| crystal | space group | case | method | remark | result |
|---|---|---|---|---|---|
| cubic NiSi₂ (nickel disilicide) | Fm3̄m, cubic | vacancy-assisted Cu migration, substitutional on the Ni site, paired with V_Ni | r2SCAN | this method missed its lab check; an upper bound | activation energy for diffusion with a frozen-in vacancy concentration 3.30 eV |
| 4H-SiC | P63mc | C on Si's site next to Ge on Si's site, 4H polytype, charge 0, on the Si site with 4 C at 1.89 to 1.90 Å and the Si site with 4 C at 1.88 to 1.89 Å, atom: Ge with 4 C at 1.94 to 2.00 Å, part of the defect | HSE06 ΔSCF on r²SCAN geometries | such values missed their lab check | Ge 2p core-level binding energy shift relative to substitutional Ge on the Si site in charge state 0 -0.03 eV |
| zinc-blende gallium phosphide | - | substitutional Ge on the P site, charge 0, spin 1/2, about C1 symmetry, nucleus: P with 4 Ga at 2.36 to 2.39 Å, 3.8 Å from the atom with the most spin | DD-PBE0 on HSE06 geometries | sensitive to the k-mesh | spin-up minus spin-down electron count in the atom's Voronoi cell 0.054 electrons |
| hydroxylated monoclinic ZrO₂(1̄11) surface (4.5 bridging OH/nm²) | - | surface Zr atom (bonded to 6 O, and to N of the adsorbate; 1.5 Å below the adsorbate-free surface's top heavy atom) beside intact adsorbed SiH2(NEt2)2, at a coverage of 0.75/nm² | r²SCAN on r²SCAN+rVV10 geometries | a bond of the surface opens | Bader effective charge of zirconium in the ground state 2.62 e; Bader charge of Zr with the core hole (hole charge included) 2.66 e |
| P on Si's site with added H near the interface of pseudomorphic Si0.5Ge0.5 on Si(001) | - | in the silicon, 3.4 Å away from interface 1 | HISS | one site in one model; shallow levels aren't counted; the passivant doesn't stay bonded at the defect; its depth differs with its charge | stable charge state q at E_F = E_V (Si₀.₅Ge₀.₅) 2 e; stable charge q at the Si₀.₅Ge₀.₅ conduction-band edge Fermi level position 0.00 e |
| reaction Ru(acac)2(CO)2* + H* → Ru(acac)(CO)2* + Hacac* on Ru(10-15) precovered with 8.9 H per nm² | - | 1.69 nm² cell, Hacac: acetylacetone (enol), acac: acetylacetonate | RPBE//rev-vdW-DF2 | DFT didn't follow the whole path | activation energy relative to the separately adsorbed reactants 1.37 eV |
| monoclinic HfO2 | P21/c | Nb on Hf's site next to Sc on Hf's site, in its lowest form at each charge | HSEsol | not checked against measurements | Ω_rel for q = +1 with E_F at the valence-band maximum -3.5 Å3; defect relaxation volume in charge state +1 at E_F = E_CBM -1.7 Å3 |
| RhCl3 adsorbed on Si-terminated MnP-type RhSi(011) (axes b < a < c) precovered with 7.6 CH3 per nm² | - | 1.58 nm² cell | RPBE//rev-vdW-DF2 | the same calculation in rev-vdW-DF2 missed its lab check on clean surfaces; the layer rearranges into a higher form than its reference, and a lower one may exist; an adsorbed state may be short-lived; it may split as it lands; the search may have missed a lower arrangement of the layer | weakening of adsorption relative to the clean surface (positive if weaker) 3.54 eV |
| amorphous 5:1:6 indium-gallium-zinc oxide | - | In atom (bonded to 5 O; 3.56 Å from the defect) at an O vacancy holding one H (charge -1; as H on metal; the missing O was bonded to 2 In and 1 Ga; nearest metals Ga at 1.6 Å, In at 1.7 Å, In at 2.4 Å, Zn at 3.3 Å and Zn at 3.7 Å) | HSE06 on r²SCAN geometries | such values missed their lab check, which had only other elements; a learned potential made the glass; it may ionize in a larger cell; metals trap two of the electrons, and in HSE06 such forms are almost never as stable as charge +1; the sign means little, as η is near 1 | C_Q(¹¹⁵In) -291 MHz |
| gas-phase dissociative ionization e⁻ + Hf(NMe2)2(OMe) → Hf(NMe2)(OMe) + NMe2⁺ (rearranged) + 2 e⁻ | - | - | B2GP-PLYP-D3(BJ)//ωB97X-D3(BJ) | not checked against measurements | thermodynamic threshold energy at 0 K 9.49 eV |
| Si–O bond cleavage in Si(OH)₃-OPO(OH)₂ (a cluster model of phosphosilicate glass) by H₂F₃⁻ in aqueous solution | - | 3 additional explicit water molecules, 1 M etchant, associative mechanism | PBE0-D3(BJ)/SMD//B3LYP-D4 | this method missed its lab check | largest free energy barrier at 25 °C measured from the reactants or any preceding minimum 43.8 kJ/mol; log10 of the reaction rate per bond in 1/s from the Eyring equation at 25 °C with 1 M etchant 5.1 |
| hexagonal HfB₂ (hafnium diboride) | P6/mmm, hexagonal | Ni solute, rich limits from the elemental reference phases or the onset of spontaneous vacancy formation, neglecting secondary compound phases | PBEsol on r²SCAN geometries | not checked against measurements; may not be converged with the cell's size; this route is in doubt | equilibrium E_a for interstitial diffusion from the ground-state site, Hf-rich 7.70 eV; equilibrium E_a for interstitial diffusion from the ground-state site, B-rich 6.74 eV |
| overall reaction W(CO)₆(g) + 6 HCOOH(g) → W(s) + 6 CO₂(g) + 6 CO(g) + 6 H₂(g) | - | - | RPBE//rev-vdW-DF2 | this method missed its lab check, putting depositions too far uphill | ΔE_el for the reaction 3.71 eV; free energy of reaction, ΔG_r, at 200 °C and a partial pressure of 1 bar for each gas -4.34 eV; free energy of reaction, ΔG_r, at 300 °C and a partial pressure of 1 bar for each gas -5.71 eV; free energy of reaction, ΔG_r, at 400 °C and a partial pressure of 1 bar for each gas -7.08 eV |
| atomic N on CH₂CHCHCH₂-precovered Mo(110) (1.8 CH₂CHCHCH₂/nm²) | - | slab area 1.12 × 10⁻¹⁴ cm² per cell | optB88-vdW//rev-vdW-DF2 | the same calculation in rev-vdW-DF2 missed its lab check on clean surfaces; the layer has a lower arrangement that the search missed | formation energy relative to NH₃(g) and H₂(g) -1.13 eV; weakening of adsorption relative to the clean surface (positive if weaker) -0.12 eV |
| bilayer heterojunction with a MoS₂ top layer and a polar CuInP₂Se₆ bottom layer | - | 2×2 overlayer on a 1×1 polar substrate strained to fit, Cu side up, substrate P↑ (toward MoS₂) | optB86b-vdW | not checked against measurements; sensitive to the choice of valence shells | interlayer E_bind 21.97 meV/Å^2; interlayer spacing d (between the facing atomic planes) 3.280 Å |
| a-InZnO (In:Zn = 1:5) | - | O atom (bonded to 3 In and 1 Zn at 2.05 to 2.29 Å), no defects, quench #5 | HSE06 on r²SCAN geometries | such values missed their lab check; a learned potential made the glass | C_Q(¹⁷O) 2.49 MHz |
| β-Si₃N₄(0001) substrate with reactive-site densities of 6.0 NH₂/nm² and 6.0 NH/nm² | - | reaction N-AlCl2* + NH3 + NH3 → N-AlCl(NH2)* + NH3·HCl (co-reactant's ligand exchange; following N-H* + AlCl3 → N-AlCl2* + HCl; the grafted Al is bonded to one N and two NH2 of the surface), slab model with a 1.50 nm² lateral cell | HSE06-D3(BJ)//r²SCAN+rVV10 | not checked against measurements | binding energy of both co-adsorbed molecules before reaction, negative if bound -0.84 eV |
| an As vacancy with added H near the interface of Al2O3 on cation-terminated In0.5Ga0.5As(001) | - | 4.9 Å into the In0.5Ga0.5As from interface 1, the upper cation-terminated (001) face of In0.5Ga0.5As against Al2O3 | r2SCAN | one site in one model; the same calculation in HSE06 missed its lab check | +2/0 trap level above the In₀.₅Ga₀.₅As valence band edge 0.02 eV |
| oxygen interstitial (O_i) in the vicinity of the monolayer MoS₂/a-Al₂O₃ interface | - | 2.1 Å into the amorphous Al2O3 from interface 1, bonded to 1 Al + 1 O at charge +2, bonded to 2 Al + 1 H at charge -2, Fermi level at the VBM of monolayer MoS2, against O2 molecules | HSE06+D3(BJ) | one site in one model; its depth differs with its charge; not checked against measurements | formation energy (q = +1) 1.28 eV |
| (101) facet of ZnF₂ | - | reaction ZnCl* + F* + SiCl4(g) → ZnCl2* + SiFCl3(g) at a top Zn atom (originally bonded to 5 F), periodic surface cell, 1.32 nm² in area | RPBE//r²SCAN+rVV10 | not checked against measurements; a state may be metastable | ligand-uptake reaction energy -0.59 eV |
| amorphous In-Zn oxide (In:Zn = 2:1) | - | O atom (bonded to 2 In and 2 Zn; 3.55 Å from the defect) at an O vacancy holding two H (charge +2; as one H on metal and a hydroxyl; the missing O was bonded to 3 In and 1 Zn; nearest metals In at 2.1 Å, In at 2.1 Å, In at 2.6 Å, Zn at 2.9 Å and In at 3.2 Å) | HSE06 on r²SCAN geometries | such values missed their lab check; a learned potential made the glass | C_Q(¹⁷O) 2.69 MHz |
| reconstructed OH-terminated amorphous SiO₂ after addition of HCl at 1.4 per nm² | - | recoil ejection of H2O from the surface, E_recoil = 1.096 eV applied to H₂O as a whole along the outward surface normal, no covalent bond to the surface, O 2.30 Å below the topmost atom, 1.45 nm² surface cell, 0 K, one trajectory | r²SCAN molecular dynamics | may be off, as the trajectory didn't conserve energy well; a learned potential made the glass | upward displacement of the H₂O after 16.3 fs 0.55 Å; upward displacement of the H₂O after 31.3 fs 1.02 Å; upward displacement of the H₂O after 47.8 fs 1.53 Å; upward displacement of the H₂O after 65.09 fs 2.03 Å; upward displacement of the H₂O after 83.91 fs 2.52 Å; upward displacement of the H₂O after 104.91 fs 3.00 Å |
| TiSi2 | Cmcm | dissolved Re, rich limits set by the pure elements or spontaneous vacancies, ignoring other compounds | optB86b-vdW on r²SCAN geometries | the same calculation in r2SCAN missed its lab check; this route is in doubt | equilibrium E_a for Ti-vacancy-assisted diffusion from the ground-state site, Ti-rich 9.01 eV; Q (V_Ti mechanism, equilibrium, Si-rich, from the most stable site) 5.43 eV |
| cleavage of the Zn-O bond of a Zn(OH)(H₂O)₂-OIn(OH)₂(H₂O) model cluster (oxide of In, Ga, Zn or Sn, e.g. IGZO, ITO) by oxalic acid in water | - | 3 added explicit waters, c(etchant) = 1 mol/L, via initial addition of the new group to the metal | ωB97M-V/SMD//B3LYP-D4 | this method missed its lab check; the metal has fewer neighbors than in many solids, so may react far more easily than its film; the metal may hold too few waters; ωB97M-V's barriers on metals are below measured ones; forms with a further bridge, which can be much lower, were left out | gas-phase electronic contribution to the activation free energy at 25 °C 30.5 kJ/mol; continuum solvation contribution to ΔG‡ at 25 °C 18.2 kJ/mol; vibrational zero-point term in the activation Gibbs energy at T = 25 °C -12.0 kJ/mol; thermal enthalpy contribution to the Gibbs free energy of activation at 25 °C 3.1 kJ/mol; entropic contribution (−TΔS‡) to the Gibbs free energy of activation at 25 °C -8.1 kJ/mol |
| wurtzite GaN | P63mc | Sc on Ga's site next to interstitial H, charge -1, atom: Ga with 1 H at 1.85 Å and 4 N at 1.95 to 2.02 Å, 1.9 Å from the defect | HSE06 ΔSCF on r²SCAN geometries | such values missed their lab check, which had only other elements | ΔBE(Ga 2p) vs. defect-free bulk -0.71 eV |
| one additional F atom incorporated in an amorphous Ta₅₀C₂₅N₂₅ matrix | - | in one cell, at the most stable site, with nearby atoms Ta 2.24, Ta 2.25, Ta 2.27, Ta 2.52, N 2.57 Å away | r2SCAN | a most stable site has a host atom moved to another place, and a lower one may have been missed; a learned potential made the glass | F Bader charge -0.83 e; F partial volume (approx.) 4.1 Å3; Δr_max over all host atoms (found for N) 2.46 Å |
| CH₃CHCH₂ on Ir(211) with 7.3 preadsorbed CO per nm² | - | slab area 1.09 × 10⁻¹⁴ cm² per cell | RPBE//rev-vdW-DF2 | the same calculation in rev-vdW-DF2 missed its lab check on clean surfaces; the layer rearranges into a higher form than its reference, and a lower one may exist; the layer has a lower arrangement that the search missed | adsorption energy (negative values indicate binding) -0.07 eV; weakening of adsorption relative to the clean surface (positive if weaker) 1.03 eV |
| wurtzite-type AlN containing Si at 6.25% of cation sites and charge-balancing cation vacancies at 2.08% of cation sites | - | (0001) film, biaxial strain ε = +3%, one Al₄₄Si₃N₄₈ quasirandom cell, lowest-lying unconstrained +P to −P path found, 48 f.u. | r²SCAN+rVV10 | not checked against measurements | ΔE_sw (switching barrier) 60.9 meV per formula unit |
| Pt on W's site in amorphous W50Si20N30 | - | mean over sites | RPBE on r²SCAN geometries | not checked against measurements; a learned potential made the glass; sites were chosen for an easy hop of the host's atom | E_m (hop into adjacent W vacancy) 0.54 eV |
| amorphous 1:3:6 indium-gallium-zinc oxide | - | Ga atom (bonded to 4 O at 1.83 to 1.91 Å) (the lower in coupling of 2 such), no defects, quench #5 | HSE06 on r²SCAN geometries | such values missed their lab check; a learned potential made the glass | quadrupole interaction constant C_Q of the ⁷¹Ga nucleus 11.6 MHz |
| I/Cu(111) at a coverage of 1.5 atoms/nm² | - | recoil ejection of I from the surface, individual trajectory of iodine recoiling perpendicularly outward from the very top of the slab, initial kinetic energy 3.231 eV, 3 I–Cu bonds to the surface, 0 K, 0.66 nm² cell | r²SCAN molecular dynamics | - | restoring force on I at 24.49 fs 1.50 eV/Å; restoring force on I at 53.04 fs 1.52 eV/Å; restoring force on I at 87.46 fs 1.18 eV/Å; restoring force on I at 123.33 fs 0.78 eV/Å; restoring force on I at 177.14 fs 0.36 eV/Å |
| an extra Ti atom in amorphous La2O3 | - | charge +4, mean over cells | r2SCAN | a learned potential made the glass; a saddle is unconfirmed | Bader atomic charge of Ti at the TS of the hop 2.17 e; total spin moment at the transition state (TS) of the hop 0.0 Bohr magnetons; shortest interatomic distance to Ti at the migration transition state 1.78 Å; E_strain(TS) of the amorphous host, migration 12.56 eV |